Simulation summary

Calculations on breakdown of CH3C(C)CCH2 already adsorbed on ruthenium (0001) into CH3CC* and CH2C* with harmonic transition-state theory on optB88-vdW//rev-vdW-DF2 (remark: the same calculation in rev-vdW-DF2 missed its lab check on barriers) yield a log10(k_1/s⁻¹), forward step, T = 200 °C of 3.9, a log10(k_1/s⁻¹), forward step, T = 300 °C of 5.6, a log10(k_1/s⁻¹), forward step, T = 400 °C of 6.8 and a log10 of the reverse rate constant in s⁻¹ at 300 °C, per site at unit coverages of 3.3.